DFT (r2SCAN) gives amorphous Co41B24Zr20Fe15 (remark: a learned potential made the glass) a volumetric mass density of 7.48 g/cc. r2SCAN+rVV10 gives amorphous In50Sn28Al16Zn6 oxide (remark: a learned potential made the glass) a harmonic phonon specific heat at 500 K of 0.466 J g⁻¹ K⁻¹ and a harmonic phonon specific heat at 600 K of 0.482 J g⁻¹ K⁻¹.